First-principles data

| compound | symmetry | case | method | remark | result |
|---|---|---|---|---|---|
| LaAuO2 | R-3m | at 12 GPa | PBEsol | - | softest optical mode frequency at q = 0 (negative if unstable) 81.14 cm^-1; average electronic part of the relative permittivity 5.642; isotropically averaged refractive index n(λ → ∞) 2.375; ne − no -0.107 |
| Zr4HfRu | P4/mmm | - | r2SCAN | - | average DOS within approximately ±0.2 eV of the Fermi level 0.978 states/eV per atom; ħω_p (directional average) 4.373 eV; ħω_p,ab 5.042 eV; Drude plasma energy ħω_p along the c axis 2.554 eV; direction-averaged ρλ 10.93 10⁻¹⁶ Ω m²; product of resistivity and electron mean free path in the ab plane 8.207 10⁻¹⁶ Ω m² |
| LiHfPtAl | F-43m | - | PBEsol | - | ΔEf -0.9 eV atom⁻¹ |
| Mg2La3Ga | Cmmm | - | PBEsol | - | polycrystalline shear wave velocity 2.083 km/s; Debye temperature from elastic constants 226.6 K |
| BaSr3Co2Pd2N2 | Fmmm | - | r2SCAN | - | largest Ba–ligand distance in the first coordination shell 2.828 Å |
| Al2BNP2 | Cm | - | vdW-DF2 | - | average electron effective mass 0.43 m_0 |
| AgZnVO4 | I-4 | ε_biax = +0.8% in the (100) plane | SevenNet-0 (machine-learned potential) | without LO-TO splitting | maximum zone-center phonon frequency (no LO-TO splitting) 799 cm^-1 |
| KCoO2 | P4/nmm | - | HISS | not the ground state | softest optical mode frequency at q = 0 (negative if unstable) 108.0 cm^-1 |